Computed values

When CsRbSe2H2 (Pm) is calculated with r²SCAN+rVV10, the effective mass of holes at 12° to the c-axis is 1.0 m0, the hole effective mass at 12 degrees from the direction perpendicular to the bc plane is 1.5 m0 and the hole eff. mass (b direction) is 2.5 m0.

When Sc2TaNbGe2 (P-4m2) is calculated with r2SCAN meta-GGA, the reflectance at a wavelength of 450 nm is 51 %, the reflectance at a wavelength of 550 nm is 50 %, the reflectance at a wavelength of 633 nm is 52 % and the reflectance at a wavelength of 650 nm is 53 %.

We ran r²SCAN+U+rVV10 shifted to the HSE06 gap on MnCa2BaCl8 (P2/m) and found that its direct absorption onset at α = 1 μm⁻¹ is 6.21 eV, its calculated absorption onset energy minus bandgap is 0.68 eV, its direct absorption onset at α = 10 μm⁻¹ is 6.63 eV, its direct-transition absorption coefficient α(589 nm) is 0.00 per μm and its maximum theoretical PV efficiency for a 0.5-micrometer-thick absorber (direct absorption only) is 0.0 %.

When RhNi3Mg4 (R-3m) is calculated with r2SCAN meta-GGA, the DOS(EF) is 0.18 per eV per atom.

We ran r2SCAN meta-GGA on ScAg2SrF8 (P-1) and found that its elastic stiffness C44 is 9.8 GPa, its elastic stiffness C55 is 29.2 GPa, its elastic stiffness C66 is 20.4 GPa, its elastic stiffness C14 is 1.3 GPa, its elastic stiffness C15 is 1.2 GPa and its elastic stiffness C16 is -1.3 GPa.

We ran r2SCAN meta-GGA on AgCuSr3 (C2/m) and found that its CIELAB lightness L* is 84, its a* is -1, its CIE 1976 b* coordinate is 7 and its CIELAB chroma C* is 7.

When CuNi12Mn3 (P4/mmm) is calculated with r2SCAN meta-GGA, the shortest Ni–Cu bond length is 2.48 Å, the minimum Ni–Ni interatomic distance is 2.48 Å and the shortest Mn–Ni bond length is 2.50 Å.

When C11H11NO2 (P2_1) is calculated with r²SCAN+rVV10, the calculated band-gap energy is 3.96 eV.

We ran r2SCAN meta-GGA on Co16VY2 (R3m) and found that its net magnetization is 1.29 μB per atom.

We ran r2SCAN meta-GGA on Zn4CuRh3 (I4/mmm) and found that its reflectance at a wavelength of 450 nm is 50 %, its reflectance at a wavelength of 550 nm is 57 %, its reflectance at a wavelength of 633 nm is 58 % and its reflectance at a wavelength of 650 nm is 59 %.

When CePaSe3 (Pnma) is calculated with r²SCAN+rVV10, the formation energy from the elements is -1.90 eV per atom.

We ran r²SCAN+U on AlCo2NaF8 (P2/m) and found that its formation energy from the elements is -2.96 eV per atom.